DFT results

aqueous cleavage of the Zn-O bond of Zn(OH)(H2O)2-OZn(OH)(H2O)2 (a cluster model of an oxide of In, Ga, Zn or Sn, such as IGZO or ITO) by H2O2 (keeping its O-O bond), 3 additional explicit water molecules, 1 M etchant, pathway in which the metal first binds the incoming group by LC-ωPBE-D3(BJ)/SMD//B3LYP-D4 (remark: this method missed its lab check; includes the metal's uptake of water; the metal may hold too few waters; forms with a further bridge, which can be much lower, were left out) -> G_rel of the intermediate after coordination of a new non-water ligand to the metal and before bond cleavage (25 °C, reference: separated reactants) 1.8 kJ mol⁻¹, relative Gibbs energy of the post-reaction complex (25 °C, separated reactants as zero) 16.5 kJ mol⁻¹
aqueous cleavage of the Si-O bond of Si(OH)3-OAl(OH)3⁻ (a cluster model of a silicate of Al) by acid hydrolysis with H3O⁺, associative attack at 1 molar etchant, with 3 more water molecules included explicitly by r2SCAN-D4/SMD//B3LYP-D4 (remark: this method missed its lab check; includes the metal's uptake of water; the metal may hold too few waters; forms with a further bridge, which can be much lower, were left out) -> ΔG(INT) vs. separated reactants (adduct, 25 °C) 40.9 kJ mol⁻¹, ΔG_TS2 (Si-O breaking + 2 H transfers, T = 25 °C, relative to the free reactants) 49.1 kJ mol⁻¹, relative Gibbs energy of the post-reaction complex (25 °C, separated reactants as zero) -6.8 kJ mol⁻¹
cleavage of the In–O bond by H2SO4 in water for the In(OH)2(H2O)-OIn(OH)2(H2O) cluster model of In2O3, 1 M pre-complexed etchant, +3 explicit H2O, new metal-ligand bond forms first by r2SCAN-D4/SMD//B3LYP-D4 (remark: this method missed its lab check; includes the metal's uptake of water; the metal may hold too few waters; forms with a further bridge, which can be much lower, were left out) -> G_rel of the intermediate after coordination of a new non-water ligand to the metal and before bond cleavage (25 °C, reference: separated reactants) -159.1 kJ mol⁻¹, ΔG‡(TS2) with respect to the separated reactants for In–O bond scission at 25 °C -106.4 kJ mol⁻¹, relative Gibbs energy of the post-reaction complex (25 °C, separated reactants as zero) -124.2 kJ mol⁻¹
cleavage of the Si–O bond by H3PO4 in water for the Si(OH)2F-OSiH3 cluster model of SiO2, associative attack at 1 molar etchant, with 3 more water molecules included explicitly by r2SCAN-D4/SMD//B3LYP-D4 (remark: this method missed its lab check) -> ΔG(INT) vs. separated reactants (adduct, 25 °C) 19.0 kJ mol⁻¹